Q: What does DFT-HSE06 give for a neutral Al vacancy defect (VAl) (next to 6 Al, 3 Ga and 3 Zn) in Zn₂Ga₂Al₃ (P1̄, No. 2) (28-atom cell)?
A: The density of states N(E) averaged over approximately E_F ± 0.4 eV is 0.329 states/eV per atom.